formula; system; functional; remark; initial-state O 1s binding energy relative to the average for oxygen in the defect-free film [eV]; initial-state O 1s core-level shift (CLS) from the same atom's binding energy in the pristine structure [eV]
amorphous InGaZnO₄ with a low mass density of 5.53 g cm⁻³; "O atom (bonded to 2 In, 1 Ga and 1 Zn; 3.41 Å from the defect) at interstitial H (charge -1; as a hydroxyl; nearest metals Ga at 2.3 Å, Ga at 2.4 Å, Ga at 3.0 Å, Ga at 3.0 Å and Ga at 3.1 Å)"; r²SCAN; "not checked against measurements; a learned potential made the glass; metals trap two of the electrons, and in HSE06 such forms are almost never as stable as charge +1; includes a lasting rearrangement of the glass; without the cell's charged background, about 0.2 eV higher per unit of positive charge; with the core hole its sign may differ"; 0.05; 0.77